Computed values

vdW-DF2 gives cubic Pb$_2$AlNbO$_6$ (lead aluminum niobium oxide) [#225] a harmonic average of the effective mass of holes over crystal directions of 0.507 m0, a Hill shear modulus of 80.14 GPa, a Young's modulus (Voigt–Reuss–Hill average) of 205.4 GPa, a c$_{11}$ of 229.0 GPa and a c$_{12}$ of 121.0 GPa.

PBEsol+U gives CuVF6 [R-3] (remark: doubtful) a harmonic average of the effective mass of holes over crystal directions of 1.897 m0.

GAM predicts that triclinic C$_8$H$_7$BrO$_2$ [#2] (remark: doubtful) has a harmonic average of the effective mass of holes over crystal directions of 3.589 m0.

rev-vdW-DF2 predicts that monoclinic CH$_3$Cl [#14] (external pressure of 2 GPa) (remark: doubtful) has a harmonic average of the effective mass of holes over crystal directions of 2.531 m0.

mTASK gives rhombohedral In$_2$O$_6$BrCl [#160] a harmonic average of the effective mass of holes over crystal directions of 3.148 m0.

PBEsol+D3 predicts that monoclinic CdN$_4$H$_8$Cl$_2$ [#12] (remark: doubtful) has a harmonic average of the effective mass of holes over crystal directions of 2.005 m0.

TM gives wurtzite AlN (+3% shear deformation between [1-100] and [11-20]) (remark: doubtful: the result may have an error that comes from the set-up or the analysis) a harmonic average of the effective mass of holes over crystal directions of 0.703 m0.

MGGAC predicts that monoclinic LaLuCl$_2$Br$_4$ [#5] (remark: doubtful) has a harmonic average of the effective mass of holes over crystal directions of 2.052 m0.

LDA+U gives cubic perovskite PbSnO$_3$ [#221] (remark: doubtful) a harmonic average of the effective mass of holes over crystal directions of 1.496 m0.

DFT-r2SCAN predicts that triclinic C$_{10}$H$_8$Br$_2$Cl$_2$As$_2$Pt [#2] (remark: doubtful) has a harmonic average of the effective mass of holes over crystal directions of 1.696 m0.

SCAN predicts that monoclinic CaPb$_2$SnTe$_3$S [#6] (remark: doubtful) has a harmonic average of the effective mass of holes over crystal directions of 0.139 m0.

DFT (LDA) predicts that cubic Ne [#225] (remark: doubtful) has a harmonic average of the effective mass of holes over crystal directions of 3.757 m0.

PBEsol+D3 gives cubic NaCaAs (sodium calcium arsenide) [#216] (lattice parameters set to NaCaP values) (remark: doubtful) a harmonic average of the effective mass of holes over crystal directions of 2.938 m0.

r²SCAN-L gives orthorhombic LiSnNO [#59] (lattice parameters set to LiTiNO values) (remark: doubtful) a harmonic average of the effective mass of holes over crystal directions of 1.079 m0.

r²SCAN+D3(BJ) gives C5H3At2N [Fmm2] a harmonic average of the effective mass of holes over crystal directions of 0.946 m0, a Hill shear modulus of 4.76 GPa, a Young's modulus (Voigt–Reuss–Hill average) of 12.50 GPa and a Poisson's ratio (Voigt–Reuss–Hill average) of 0.313.

DFT-PBEsol predicts that orthorhombic Al$_8$P$_7$As [#42] (lattice parameters set to Ga$_8$P$_7$As values) has a harmonic average of the effective mass of holes over crystal directions of 0.336 m0.

DFT-r2SCAN predicts that CsO2Cl [Cmcm] has a harmonic average of the effective mass of holes over crystal directions of 2.112 m0.

WC predicts that B-V2O5 [C2/c] has a harmonic average of the effective mass of holes over crystal directions of 1.745 m0.

DFT (LDA) predicts that tetragonal Hf$_3$ZrO$_8$ (hafnium zirconium oxide) [#121] ((001) biaxial strain, ε$_∥$ = +2%, ε$_⊥$ = 0) (remark: doubtful) has a harmonic average of the effective mass of holes over crystal directions of 1.412 m0.

HSE03 predicts that monoclinic C$_{10}$H$_8$I$_2$N$_2$Pt [#15] (remark: doubtful) has a harmonic average of the effective mass of holes over crystal directions of 2.896 m0.

mTASK predicts that Ag2SnCl6 [R-3] (-1% biaxial strain in the (0001) plane) (remark: doubtful) has a harmonic average of the effective mass of holes over crystal directions of 2.893 m0.

DFT-PBEsol predicts that monoclinic Rb$_2$KNaCu$_2$Sb$_2$ [#6] (remark: doubtful: it relaxed to a cell whose proportions differ from the given one's by over 8%) has a harmonic average of the effective mass of holes over crystal directions of 0.550 m0.

mBJ predicts that tetragonal Sr$_2$ZrO$_2$Te$_2$ [#139] has a harmonic average of the effective mass of holes over crystal directions of 0.406 m0 and a median optical excitation energy of 4.981 eV.

DFT-r2SCAN predicts that tetragonal AgCuAl$_2$S$_4$ (silver copper aluminum sulfide) [#121] has a harmonic average of the effective mass of holes over crystal directions of 0.712 m0.